{"compound": "CuGaSSe", "space_group": "No. 9", "method": "DFT (PBE)", "shortest center-to-vertex distance in the S coordination polyhedron [Å]": 2.292, "d_max from S to its first coordination shell [Å]": 2.347}
{"compound": "PbI2", "space_group": "No. 136", "method": "HSE06 hybrid DFT", "theoretical minimum direct band gap [eV]": 2.900, "experiment": "PbI2 (P-3m1): band gap 2.32 eV (298 K, direct)"}
{"compound": "Ru3PtPdNi", "space_group": "No. 25", "method": "PET-OMat-S (machine-learned potential)", "lowest optical phonon frequency at Γ (imaginary shown as negative) [1/cm]": 98.64}
{"compound": "CuPt-ordered InGaP2", "method": "DFT (PBE)", "volume [Å³/atom]": 23.8}